First-principles data

DFT-LDA run on N-phase sodium niobate(11-20) surface, film thickness 8.1 Å finished: surface energy γ = 1.3 J m⁻²
PET-OMat-S (machine-learned potential) run on TiNiSi4(11-20) surface (R-3m, rhombohedral), film thickness 5.5 Å finished: surface energy γ = 1.4 J m⁻²